* VTaSe4 (P2/c): DFT-PBEsol lowest optical-branch frequency at the BZ center (negative for an imaginary mode) 62.98 1/cm
* ordered Rb₀.₈K₀.₂H (R3̄m, No. 166): SevenNet-0 (machine-learned potential) lowest optical-branch frequency at the BZ center (negative for an imaginary mode) 31.32 1/cm
* C7H8P4Te (P21): rVV10 lowest optical-branch frequency at the BZ center (negative for an imaginary mode) 23.16 1/cm
* Ga₄Al₂As₃Bi₃ (P3m1, No. 156): DFT-PBEsol lowest optical-branch frequency at the BZ center (negative for an imaginary mode) 25.93 1/cm
* CuLaO₃ (Ama2, No. 40): DFT-PBEsol lowest optical-branch frequency at the BZ center (negative for an imaginary mode) 108.8 1/cm
* cadmium orthogermanate (I4̄2d, No. 122): DFT-PBEsol lowest optical-branch frequency at the BZ center (negative for an imaginary mode) 58.45 1/cm
* Pt₄AgNi₂ (Imm2, No. 44): PET-OMat-S (machine-learned potential) lowest optical-branch frequency at the BZ center (negative for an imaginary mode) 40.61 1/cm
* NiPd₄Co₃ (Pmm2, No. 25): EAM (force field) lowest optical-branch frequency at the BZ center (negative for an imaginary mode) 44.05 1/cm
* Co₇Ag₂Ru₃ (P3m1, No. 156): PET-OMat-S (machine-learned potential) lowest optical-branch frequency at the BZ center (negative for an imaginary mode) 27.68 1/cm
* SnSc₂BaO₆ (P4/mmm, No. 123): MACE-MPA-0 (machine-learned potential) lowest optical-branch frequency at the BZ center (negative for an imaginary mode) -182.0 1/cm
* C4H8N10S8 (P-1): HSE06+D3(BJ) lowest optical-branch frequency at the BZ center (negative for an imaginary mode) 42.07 1/cm
* MoZr₇ (P4/mmm, No. 123): SevenNet-0 (machine-learned potential) lowest optical-branch frequency at the BZ center (negative for an imaginary mode) 25.95 1/cm
* V₃HfCN₂ (Imm2, No. 44): PET-OMAD-S (machine-learned potential) lowest optical-branch frequency at the BZ center (negative for an imaginary mode) 164.2 1/cm
* RuMo₃Nb₄ (Pmmm, No. 47): PET-OMat-S (machine-learned potential) lowest optical-branch frequency at the BZ center (negative for an imaginary mode) 100.7 1/cm
* HfNbCSi (R3m): MACE-MPA-0 (machine-learned potential) lowest optical-branch frequency at the BZ center (negative for an imaginary mode) 123.4 1/cm
* Bi₂La (Cmce, No. 64): SevenNet-l3i5 (machine-learned potential) lowest optical-branch frequency at the BZ center (negative for an imaginary mode) 11.27 1/cm
* Ti₃SrBa₂O₉ (Cm, No. 8): SevenNet-l3i5 (machine-learned potential) lowest optical-branch frequency at the BZ center (negative for an imaginary mode) 68.04 1/cm
* ZnHg3S4 (R3m): PET-OMAD-S (machine-learned potential) lowest optical-branch frequency at the BZ center (negative for an imaginary mode) 19.32 1/cm
* InSc₂S (P6₃/mmc, No. 194): PET-OMat-S (machine-learned potential) lowest optical-branch frequency at the BZ center (negative for an imaginary mode) 53.51 1/cm
* Cd₂ZnRh₄Fe (P4/mmm, No. 123): DFT-PBEsol (remark: not the ground state) lowest optical-branch frequency at the BZ center (negative for an imaginary mode) 46.62 1/cm
* GaNi₂BiO₆ (R3, No. 146): DFT-PBEsol lowest optical-branch frequency at the BZ center (negative for an imaginary mode) 115.8 1/cm
* aluminum orthoarsenate (C222₁, No. 20): SevenNet-l3i5+D3(BJ) (machine-learned potential) lowest optical-branch frequency at the BZ center (negative for an imaginary mode) 67.23 1/cm
* PrAuAl3 (I4mm): PET-OMat-S (machine-learned potential) lowest optical-branch frequency at the BZ center (negative for an imaginary mode) 74.60 1/cm
* Mg₄RbP₃ (R3̄m, No. 166): MACE-MPA-0 (machine-learned potential) lowest optical-branch frequency at the BZ center (negative for an imaginary mode) 54.27 1/cm